Calculated properties

process e⁻ + Y(OAc)₃ → Y(OAc)₂⁻ + OAc (DEA, gas phase) by PBE0-D3(BJ)//ωB97X-D3(BJ) (remark: not checked against measurements) => thermochemical threshold at 0 K 5.56 eV
gas-phase ion-pair formation e⁻ + ScPhCl2 → ScCl2⁺ + Ph⁻ + e⁻ by ωB97M-V//ωB97X-D3(BJ) (remark: not checked against measurements) => thermochemical threshold at 0 K 9.47 eV
gas-phase dissociative electron attachment e⁻ + Sc(NH2)(OEt)2 → Sc(OEt)2 + NH2⁻ by r²SCAN-D4//ωB97X-D3(BJ) (remark: not checked against measurements) => thermochemical threshold at 0 K 3.53 eV
electron-induced breakup of a free TaF₄(NiPr₂) molecule into structurally rearranged TaF₃(NiPr₂)⁺, a neutral fluorine atom and 2 outgoing electrons by PBE0-D3(BJ)//ωB97X-D3(BJ) (remark: not checked against measurements) => thermochemical threshold at 0 K 11.92 eV
gas-phase dissociative ionization e⁻ + LaCp2H → LaCpH + Cp⁺ + 2 e⁻ by r²SCAN-D4//ωB97X-D3(BJ) (remark: not checked against measurements) => thermochemical threshold at 0 K 12.29 eV
gas-phase dissociative ionization e⁻ + Si(GeH3)(NMe2)3 → Si(NMe2)3⁺ + GeH3 + 2 e⁻ by ωB97M-V//ωB97X-D3(BJ) (remark: not checked against measurements) => thermochemical threshold at 0 K 8.03 eV
the gas-phase dissociative ionization e⁻ + IrCp(CO)(thf) → Ir(CO)(thf) + Cp⁺ + 2 e⁻, thf: tetrahydrofuran by r²SCAN-D4//ωB97X-D3(BJ) (remark: not checked against measurements) => thermochemical threshold at 0 K 10.96 eV
the gas-phase dissociative ionization e⁻ + MgCp(SiH3) → MgCp⁺ + SiH3 + 2 e⁻ by ωB97M-V//ωB97X-D3(BJ) (remark: not checked against measurements) => thermochemical threshold at 0 K 9.17 eV